First-principles data

Q: What does ωB97M-V//ωB97X-D3(BJ) give for gaseous SiMe2(OMe) (name: methoxodimethylsilicon)?
A: The Si 3p character of the excess-electron orbital in the relaxed anion is 52 %, the Si 3s character of the excess-electron orbital in the relaxed anion is 21 %, the H 1s character of the excess-electron orbital in the relaxed anion is 7 %, the O 2p character of the excess-electron orbital in the relaxed anion is 7 %, the C 2p character of the excess-electron orbital in the relaxed anion is 6 % and the proportion of the added electron's orbital lying outside the occupied shells of the free atoms at the optimized anion geometry is 5 %.

Task: estimate the ωB97M-V//ωB97X-D3(BJ) result for gaseous SiCl(NHMe) (name: chloro(methylamido)silicon).
Answer: Si 3p character of the excess-electron orbital in the relaxed anion 89 %, Cl 3p character of the excess-electron orbital in the relaxed anion 6 % and r.m.s. radius of the attached electron's orbital in the geometry-optimised anion 2.0 Å

Task: estimate the ωB97M-V//ωB97X-D3(BJ) result for gaseous SiF(NH2) (name: amidofluorosilicon) (remark: the ion is at best metastable).
Answer: Si 3p character of the excess-electron orbital in the relaxed anion 90 %, F 2p character of the excess-electron orbital in the relaxed anion 5 % and r.m.s. radius of the attached electron's orbital in the geometry-optimised anion 2.2 Å

Task: estimate the ωB97M-V//ωB97X-D3(BJ) result for gaseous SiF(OH) (name: fluoro(hydroxo)silicon) (remark: more diffuse functions might bind the anion more; the ion is at best metastable).
Answer: Si 3p character of the excess-electron orbital in the relaxed anion 83 %, O 2p character of the excess-electron orbital in the relaxed anion 6 %, proportion of the added electron's orbital lying outside the occupied shells of the free atoms at the optimized anion geometry 8 % and r.m.s. radius of the attached electron's orbital in the geometry-optimised anion 2.4 Å

Task: estimate the ωB97M-V//ωB97X-D3(BJ) result for gaseous SiMe2(SiMe3) (name: dimethyl(trimethylsilyl)silicon).
Answer: Si 3p character of the excess-electron orbital in the relaxed anion 68 %, Si 3s character of the excess-electron orbital in the relaxed anion 16 %, H 1s character of the excess-electron orbital in the relaxed anion 7 %, C 2p character of the excess-electron orbital in the relaxed anion 5 % and r.m.s. radius of the attached electron's orbital in the geometry-optimised anion 2.0 Å

Q: What does ωB97M-V//ωB97X-D3(BJ) give for gaseous SiF(NMe2)2 (name: bis(dimethylamido)fluorosilicon)?
A: The Si 3p character of the excess-electron orbital in the relaxed anion is 36 %, the N 2p character of the excess-electron orbital in the relaxed anion is 23 %, the Si 3s character of the excess-electron orbital in the relaxed anion is 23 %, the H 1s character of the excess-electron orbital in the relaxed anion is 5 % and the r.m.s. radius of the attached electron's orbital in the geometry-optimised anion is 2.0 Å.

Task: estimate the ωB97M-V//ωB97X-D3(BJ) result for gaseous SiCl2(OMe) (name: dichloro(methoxo)silicon).
Answer: Si 3p character of the excess-electron orbital in the relaxed anion 33 %, Si 3s character of the excess-electron orbital in the relaxed anion 33 %, Cl 3p character of the excess-electron orbital in the relaxed anion 27 % and r.m.s. radius of the attached electron's orbital in the geometry-optimised anion 1.9 Å

Task: estimate the ωB97M-V//ωB97X-D3(BJ) result for gaseous SiH3(OPh) (name: (phenoxy)silane) (remark: the ion is at best metastable).
Answer: Si 3p character of the excess-electron orbital in the relaxed anion 55 %, Si 3s character of the excess-electron orbital in the relaxed anion 13 %, H 1s character of the excess-electron orbital in the relaxed anion 12 %, O 2p character of the excess-electron orbital in the relaxed anion 9 %, C 2p character of the excess-electron orbital in the relaxed anion 4 % and proportion of the added electron's orbital lying outside the occupied shells of the free atoms at the optimized anion geometry 5 %

Task: estimate the ωB97M-V//ωB97X-D3(BJ) result for gaseous SiH3(NSi2H6) (name: trisilylamine (TSA)) (remark: the ion is at best metastable).
Answer: Si 3p character of the excess-electron orbital in the relaxed anion 48 %, H 1s character of the excess-electron orbital in the relaxed anion 29 %, Si 3s character of the excess-electron orbital in the relaxed anion 12 %, proportion of the added electron's orbital lying outside the occupied shells of the free atoms at the optimized anion geometry 7 % and r.m.s. radius of the attached electron's orbital in the geometry-optimised anion 2.2 Å

Task: estimate the ωB97M-V//ωB97X-D3(BJ) result for gaseous Si2HCl5 (name: pentachlorodisilane).
Answer: Si 3p character of the excess-electron orbital in the relaxed anion 38 %, Cl 3p character of the excess-electron orbital in the relaxed anion 26 %, Si 3s character of the excess-electron orbital in the relaxed anion 25 %, proportion of the added electron's orbital lying outside the occupied shells of the free atoms at the optimized anion geometry 8 % and r.m.s. radius of the attached electron's orbital in the geometry-optimised anion 2.3 Å

Task: estimate the ωB97M-V//ωB97X-D3(BJ) result for gaseous SiH2FI (name: fluoroiodosilane).
Answer: Si 3p character of the excess-electron orbital in the relaxed anion 44 %, I 5p character of the excess-electron orbital in the relaxed anion 25 %, Si 3s character of the excess-electron orbital in the relaxed anion 18 %, F 2p character of the excess-electron orbital in the relaxed anion 6 % and r.m.s. radius of the attached electron's orbital in the geometry-optimised anion 2.1 Å

Q: What does ωB97M-V//ωB97X-D3(BJ) give for gaseous SiHFCl2 (name: dichlorofluorosilane)?
A: The Si 3p character of the excess-electron orbital in the relaxed anion is 35 %, the Cl 3p character of the excess-electron orbital in the relaxed anion is 31 %, the Si 3s character of the excess-electron orbital in the relaxed anion is 23 %, the proportion of the added electron's orbital lying outside the occupied shells of the free atoms at the optimized anion geometry is 5 % and the r.m.s. radius of the attached electron's orbital in the geometry-optimised anion is 2.0 Å.

Task: estimate the ωB97M-V//ωB97X-D3(BJ) result for gaseous SiHF2Cl (name: chlorodifluorosilane) (remark: the ion is at best metastable).
Answer: Si 3p character of the excess-electron orbital in the relaxed anion 39 %, Si 3s character of the excess-electron orbital in the relaxed anion 24 %, Cl 3p character of the excess-electron orbital in the relaxed anion 17 %, F 2p character of the excess-electron orbital in the relaxed anion 10 %, proportion of the added electron's orbital lying outside the occupied shells of the free atoms at the optimized anion geometry 6 % and r.m.s. radius of the attached electron's orbital in the geometry-optimised anion 1.8 Å

Task: estimate the ωB97M-V//ωB97X-D3(BJ) result for gaseous SiH2(CF3) (name: dihydrido(trifluoromethyl)silicon).
Answer: Si 3p character of the excess-electron orbital in the relaxed anion 68 %, Si 3s character of the excess-electron orbital in the relaxed anion 20 %, H 1s character of the excess-electron orbital in the relaxed anion 6 % and r.m.s. radius of the attached electron's orbital in the geometry-optimised anion 1.7 Å

Task: estimate the ωB97M-V//ωB97X-D3(BJ) result for gaseous SiEt2Cl (name: chlorodiethylsilicon).
Answer: Si 3p character of the excess-electron orbital in the relaxed anion 52 %, Si 3s character of the excess-electron orbital in the relaxed anion 21 %, C 2p character of the excess-electron orbital in the relaxed anion 8 %, Cl 3p character of the excess-electron orbital in the relaxed anion 7 %, H 1s character of the excess-electron orbital in the relaxed anion 6 % and r.m.s. radius of the attached electron's orbital in the geometry-optimised anion 1.9 Å

Task: estimate the ωB97M-V//ωB97X-D3(BJ) result for gaseous Si(O)H(OH) (name: hydrido(hydroxo)oxosilicon).
Answer: Si 3p character of the excess-electron orbital in the relaxed anion 38 %, O 2p character of the excess-electron orbital in the relaxed anion 24 %, Si 3s character of the excess-electron orbital in the relaxed anion 18 %, H 1s character of the excess-electron orbital in the relaxed anion 10 %, proportion of the added electron's orbital lying outside the occupied shells of the free atoms at the optimized anion geometry 10 % and r.m.s. radius of the attached electron's orbital in the geometry-optimised anion 1.9 Å

Q: What does ωB97M-V//ωB97X-D3(BJ) give for gaseous SiHFBr (name: bromofluorosilyl radical)?
A: The Si 3p character of the excess-electron orbital in the relaxed anion is 43 %, the Si 3s character of the excess-electron orbital in the relaxed anion is 25 %, the Br 4p character of the excess-electron orbital in the relaxed anion is 14 %, the H 1s character of the excess-electron orbital in the relaxed anion is 10 %, the F 2p character of the excess-electron orbital in the relaxed anion is 6 % and the r.m.s. radius of the attached electron's orbital in the geometry-optimised anion is 1.9 Å.

Task: estimate the ωB97M-V//ωB97X-D3(BJ) result for gaseous Si(CF3)F2 (name: difluoro(trifluoromethyl)silicon).
Answer: Si 3p character of the excess-electron orbital in the relaxed anion 39 %, Si 3s character of the excess-electron orbital in the relaxed anion 32 %, F 2p character of the excess-electron orbital in the relaxed anion 16 %, proportion of the added electron's orbital lying outside the occupied shells of the free atoms at the optimized anion geometry 5 % and r.m.s. radius of the attached electron's orbital in the geometry-optimised anion 1.7 Å

Task: estimate the ωB97M-V//ωB97X-D3(BJ) result for gaseous SiCl(OMe)3 (name: chlorotrimethoxysilane) (remark: the ion is at best metastable).
Answer: Si 3p character of the excess-electron orbital in the relaxed anion 31 %, Si 3s character of the excess-electron orbital in the relaxed anion 26 %, Cl 3p character of the excess-electron orbital in the relaxed anion 18 %, O 2p character of the excess-electron orbital in the relaxed anion 10 %, C 2p character of the excess-electron orbital in the relaxed anion 5 % and proportion of the added electron's orbital lying outside the occupied shells of the free atoms at the optimized anion geometry 5 %

Q: What does ωB97M-V//ωB97X-D3(BJ) give for gaseous SiH2FCl (name: chlorofluorosilane) (remark: the ion is at best metastable)?
A: The Si 3p character of the excess-electron orbital in the relaxed anion is 52 %, the Si 3s character of the excess-electron orbital in the relaxed anion is 18 %, the Cl 3p character of the excess-electron orbital in the relaxed anion is 16 %, the F 2p character of the excess-electron orbital in the relaxed anion is 7 % and the r.m.s. radius of the attached electron's orbital in the geometry-optimised anion is 1.9 Å.

Task: estimate the ωB97M-V//ωB97X-D3(BJ) result for gaseous SiH2(OEt) (name: ethoxodihydridosilicon).
Answer: Si 3p character of the excess-electron orbital in the relaxed anion 67 %, Si 3s character of the excess-electron orbital in the relaxed anion 20 %, H 1s character of the excess-electron orbital in the relaxed anion 9 % and r.m.s. radius of the attached electron's orbital in the geometry-optimised anion 1.8 Å

Q: What does ωB97M-V//ωB97X-D3(BJ) give for gaseous SiEt3 (name: triethylsilicon)?
A: The Si 3p character of the excess-electron orbital in the relaxed anion is 60 %, the Si 3s character of the excess-electron orbital in the relaxed anion is 18 %, the H 1s character of the excess-electron orbital in the relaxed anion is 9 %, the C 2p character of the excess-electron orbital in the relaxed anion is 7 % and the r.m.s. radius of the attached electron's orbital in the geometry-optimised anion is 2.0 Å.

Task: estimate the ωB97M-V//ωB97X-D3(BJ) result for gaseous SiF (name: fluorosilylidyne radical).
Answer: Si 3p character of the excess-electron orbital in the relaxed anion 93 %, F 2p character of the excess-electron orbital in the relaxed anion 5 % and r.m.s. radius of the attached electron's orbital in the geometry-optimised anion 2.1 Å

Task: estimate the ωB97M-V//ωB97X-D3(BJ) result for gaseous SiMe(OH)2 (name: dihydroxo(methyl)silicon).
Answer: Si 3p character of the excess-electron orbital in the relaxed anion 44 %, Si 3s character of the excess-electron orbital in the relaxed anion 25 %, O 2p character of the excess-electron orbital in the relaxed anion 14 %, C 2p character of the excess-electron orbital in the relaxed anion 4 %, H 1s character of the excess-electron orbital in the relaxed anion 4 % and proportion of the added electron's orbital lying outside the occupied shells of the free atoms at the optimized anion geometry 8 %